First-principles data

* Pt2InF8 in C2/m, +3% biaxial strain in the (010) plane: MS-B86bl density of states within about 0.4 eV of the Fermi level 0.220 states/eV per atom
* TaPt3 in Pm-3m: PBEsol density of states within about 0.2 eV of the Fermi level 1.257 states/eV per atom, mean Fermi velocity 2.572 10⁵ m/s, shear modulus (Hill average) 81.48 GPa, Young's modulus (Hill average) 223.5 GPa, elastic constant C11 402.2 GPa, elastic constant C12 233.9 GPa
* ordered Sr2Zn0.5Cd0.5Bi2 in Cm: r2SCAN+rVV10 calculated band gap 0.35 eV
* TaNi2Sn in Fm-3m: LDA (remark: without LO-TO splitting) highest zone-center phonon frequency 189 cm-1